DFT results

crystal	case	method	remark	result
interstitial H near the interfaces of HfO₂ over SiO₂ on Si(110)	0.6 Å into the Si from interface 1, the upper (110) face of Si against SiO2, bonded to 1 Si at charge +1, bonded to 1 Si at charge -1	HSE	one site in one model; one charge is only metastable; this method missed its lab check; includes rebonding	E − E_v of Si for the vertical 0 → +1 transition 0.76 eV; reorganization energy in the final charge state, q = 0 → +1 0.53 eV; mass-weighted distortion ΔQ (+1/0) 9.0 amu^½ Å
silicon monovacancy near the interface of SiO₂ with the (111) face of silicon	4.0 Å into the Si from interface 1, at a site bonded to 4 Si	HSE	one site in one model; a nearby site is lower; a lower state of another sort isn't counted; this method missed its lab check	E − E_v of Si for the vertical 0 → -1 transition 1.04 eV; reorganization energy in the final charge state, q = 0 → -1 0.21 eV; E − E_v of Si for the vertical -1 → 0 transition 0.42 eV; reorganization energy in the final charge state, q = -1 → 0 0.42 eV; mass-weighted distortion ΔQ (0/-1) 6.7 amu^½ Å
O_i close to the Si(001)–Si₂N₂O boundary	4.4 Å into the amorphous Si2N2O from interface 1, bonded to 2 Si at charge 0, bonded to 3 Si at charge -2	HSE	one site in one model; a metastable level; not converged with the cell's size; this method missed its lab check	E − E_v of Si for the vertical -1 → -2 transition 1.45 eV; reorganization energy in the final charge state, q = -1 → -2 1.10 eV; mass-weighted distortion ΔQ (-1/-2) 2.0 amu^½ Å